[r²SCAN+rVV10] Sc2Ti3Si4 (space group P21/c), (100) surface: γ_surf = 1.9 J m-2